Calculated properties

Ni3AuSi6 in R-3m; RPBE; RPBE ΔE_ads(*H) -0.22 eV; RPBE adsorption energy of CO -0.71 eV; energy of adsorption of H minus that of CO using the Hammer–Hansen–Nørskov revised PBE (RPBE) functional 0.49 eV
Sc2Pt3Si5 (010) in Cmc21, orthorhombic; RPBE; RPBE ΔE_ads(*H) -0.03 eV
Ti6Pt7Al16 in Fm-3m, (111) surface; RPBE; RPBE ΔE_ads(*H) -1.204 eV
Ag2AuInBi2 (310) in Cmcm, orthorhombic; RPBE (remark: relaxed again to a volume 9% larger than its try's); RPBE ΔE_ads(*H) 0.58 eV; RPBE ΔE_ads(*S) 0.01 eV; hydrogen adsorption energy minus sulfur adsorption energy calculated with the RPBE functional 0.56 eV
Zr6Cu16Al7 in Fm-3m, (110) surface; RPBE; RPBE ΔE_ads(*H) -0.911 eV; RPBE adsorption energy of CO -2.66 eV; energy of adsorption of H minus that of CO using the Hammer–Hansen–Nørskov revised PBE (RPBE) functional 1.75 eV
Hf4TaRu5 in P4/mmm; RPBE; RPBE ΔE_ads(*H) -0.86 eV; RPBE adsorption energy of OH -1.579 eV; energy of adsorption of H minus that of OH using the Hammer–Hansen–Nørskov revised PBE (RPBE) functional 0.71 eV
Heusler LiAg2Sn (110), slab: large; RPBE; RPBE ΔE_ads(*H) 0.13 eV; RPBE ΔE_ads(*Cl) -1.20 eV; hydrogen adsorption energy minus chlorine adsorption energy calculated with the RPBE functional 1.33 eV
vanadium(IV) telluride (001) in C2/m, monoclinic; RPBE; RPBE ΔE_ads(*H) 0.56 eV; RPBE ΔE_ads(*Cl) 0.36 eV; hydrogen adsorption energy minus chlorine adsorption energy calculated with the RPBE functional 0.19 eV
spinel copper cobalt sulfide (100); RPBE; RPBE ΔE_ads(*H) -0.15 eV
Cu6Si in R-3m, rhombohedral; RPBE; RPBE ΔE_ads(*H) -0.08 eV
LaMg6Ga2 in P4/mmm, tetragonal; RPBE; RPBE ΔE_ads(*H) -0.01 eV
Al2SnS4 (010) in Cccm, orthorhombic; RPBE (remark: relaxed again to a volume 9% larger than its try's); RPBE ΔE_ads(*H) 1.39 eV
Tm5ZrIr6 in Cmmm, (010) surface; RPBE; RPBE ΔE_ads(*H) -0.93 eV; RPBE ΔE_ads(*S) -2.21 eV; hydrogen adsorption energy minus sulfur adsorption energy calculated with the RPBE functional 1.28 eV
holmium orthotantalate (010) in P2/c, monoclinic; RPBE; RPBE ΔE_ads(*H) 1.70 eV
Ca4Mg3 (3-2-12) in R-3, rhombohedral; RPBE; RPBE ΔE_ads(*H) -0.75 eV; RPBE ΔE_ads(*S) -3.03 eV; hydrogen adsorption energy minus sulfur adsorption energy calculated with the RPBE functional 2.28 eV
Pd8CuAu2 (112) in C2/m, monoclinic, slab: large; RPBE; RPBE ΔE_ads(*H) -0.50 eV; RPBE ΔE_ads(*S) -1.387 eV; hydrogen adsorption energy minus sulfur adsorption energy calculated with the RPBE functional 0.89 eV
TaGeAs in P4/nmm, (001) surface; RPBE; RPBE ΔE_ads(*H) 0.23 eV
D022 hafnium trialuminide (112) in I4/mmm, tetragonal; RPBE; RPBE ΔE_ads(*H) -0.42 eV; RPBE adsorption energy of OH -1.29 eV; energy of adsorption of H minus that of OH using the Hammer–Hansen–Nørskov revised PBE (RPBE) functional 0.87 eV
RbMo3Te3 (10-10) in P63/m, hexagonal; RPBE (remark: relaxed again to a volume 10% larger than its try's); RPBE ΔE_ads(*H) 0.91 eV; RPBE adsorption energy of OH 0.078 eV; energy of adsorption of H minus that of OH using the Hammer–Hansen–Nørskov revised PBE (RPBE) functional 0.83 eV
SrPtBi2 (101) in P4/nmm, tetragonal; RPBE; RPBE ΔE_ads(*H) -0.112 eV; RPBE adsorption energy of CO -0.85 eV; energy of adsorption of H minus that of CO using the Hammer–Hansen–Nørskov revised PBE (RPBE) functional 0.74 eV
InGa2As3 in Cc, (010) surface; RPBE; RPBE ΔE_ads(*H) 0.58 eV
Y6MnBi2 (11-20) in P-62m, hexagonal; RPBE; RPBE ΔE_ads(*H) -0.94 eV; RPBE adsorption energy of CH3 -0.01 eV; energy of adsorption of H minus that of CH3 using the Hammer–Hansen–Nørskov revised PBE (RPBE) functional -0.93 eV
Fe3CoGa (10-110) in R-3m, rhombohedral, slab: large; RPBE; RPBE ΔE_ads(*H) -0.63 eV; RPBE adsorption energy of CH3 0.56 eV; energy of adsorption of H minus that of CH3 using the Hammer–Hansen–Nørskov revised PBE (RPBE) functional -1.19 eV
Zr3TiC2 in R3m, (0001) surface, slab: large; RPBE; RPBE ΔE_ads(*H) -1.22 eV; RPBE adsorption energy of OH -2.445 eV; energy of adsorption of H minus that of OH using the Hammer–Hansen–Nørskov revised PBE (RPBE) functional 1.22 eV